Simulation summary

formula	symmetry	system	theory	remark	specific surface energy [J/m^2]
rhombohedral HfP2Sc(10-10) surface	R-3m, no. 166	6.4 Å thick film	r2SCAN	-	2.15
cubic GeNiRh2(110) surface	Fm-3m, no. 225	6.2 Å thick film	r2SCAN	-	1.59
monoclinic Pb2Se3Tl2(110) surface	C2/m, no. 12	4.1 Å thick film	PET-MAD-S 1.6 (machine-learned potential)	-	0.25
cubic H2Ta(111) surface	Fm-3m, no. 225	15.6 Å thick film	r2SCAN	-	1.07
V3Ir	Fm-3m	(110) surface, 6.3 Å film	r2SCAN+rVV10	-	3.35
trigonal CoCu2Ni3(0001) surface	P-3m1, no. 164	18.2 Å thick film	PBEsol	-	2.43
Mg2Pb2SnS5	R3m	(11-20) surface, 5.9 Å film	r2SCAN+rVV10+SOC	doubtful: it includes the strain energy of another functional's geometry	0.67
NaBaHgBi	F-43m	(110) surface, 11.3 Å film	PET-MAD-S 1.6+D3(BJ) (machine-learned potential)	-	0.46
monoclinic Fe5Ga(010) surface	C2/m, no. 12	8.0 Å thick film	HSE06	doubtful: it includes the strain energy of another functional's geometry	1.84
monoclinic Sc4SeTe4(110) surface	C2/m, no. 12	3.8 Å thick film	PBEsol	-	0.67
monoclinic Lu2O7Si2(010) surface	P21/c, no. 14	15.9 Å thick film	vdW-DF2	doubtful: it includes the strain energy of another functional's geometry	1.11
GaAl2AsSb2	I-4m2	(100) surface, 6.4 Å film	PBEsol+D3(BJ)	doubtful: it includes the strain energy of another functional's geometry	0.92
monoclinic In2O7Ti2(110) surface	C2/m, no. 12	5.2 Å thick film	MACE-MPA-0 (machine-learned potential)	-	0.82
orthorhombic Pt5Ta(010) surface	Cmmm, no. 65	17.7 Å thick film	r2SCAN	-	1.69
orthorhombic ordered Zr0.5Ti0.5Si2(100) surface	Pmma, no. 51	5.4 Å thick film	PET-OMat-S (machine-learned potential)	-	1.64
triclinic HgS2Sn(010) surface	P-1, no. 2	10.4 Å thick film	HSEsol	doubtful: it includes the strain energy of another functional's geometry	0.46
tetragonal RhRuTiZn(110) surface	P4mm, no. 99	4.3 Å thick film	LDA	doubtful: it includes the strain energy of another functional's geometry	2.59
Pd2Sn4Sb	R-3m	(0001) surface, 9.5 Å film	SevenNet-0 (machine-learned potential)	-	0.44
rhombohedral LaPSZn(11-20) surface	R-3m, no. 166	10.8 Å thick film	HSE06	-	0.51
tetragonal AuNiPdTi(100) surface	I-4m2, no. 119	5.8 Å thick film	r2SCAN	-	2.11
tetragonal Ga6Ir4Y(001) surface	I-42m, no. 121	9.2 Å thick film	PET-OMAD-S (machine-learned potential)	-	1.86
Ta2NbW2Mo4	C2/m	(100) surface, 19.3 Å film	PBEsol	-	3.56
CdZn3Te4	R3m	(11-20) surface, 4.4 Å film	r2SCAN	-	0.23
Hf4AlC2Se	P-6m2	(11-20) surface, 5.0 Å film	HSE06	doubtful: it includes the strain energy of another functional's geometry	2.34